Formula & Space group & System & Method & Result \\
\hline
CoZnO2 & P-4m2 & - & PBEsol & mean density of states in a window of roughly ±0.4 eV centred on E$_{F}$ 0.281 states/eV per atom; largest single-site spin moment (m$_{max}$) 2.096 μ_B \\
In$_{2}$Ga$_{4}$P$_{3}$Sb$_{3}$ & Pmm2 & neutral Ga-on-Sb antisite defect (site 2 of 2), supercell size: 24 atoms & PBEsol & mean density of states in a window of roughly ±0.4 eV centred on E$_{F}$ 0.171 states/eV per atom \\
C15 ZrCo$_{2}$ & - & Nb atom occupying a Zr lattice site, doped with 25% niobium & optB88-vdW & mean density of states in a window of roughly ±0.4 eV centred on E$_{F}$ 1.350 states/eV per atom \\
NbWS$_{4}$ & P$\bar{6}$m2 & - & LDA & mean density of states in a window of roughly ±0.4 eV centred on E$_{F}$ 0.362 states/eV per atom \\